When nissonite (Cu2Mg2(PO4)2(OH)2·5H2O) is calculated with r2SCAN+rVV10, the elastic constant (C46) is -1.4 GPa.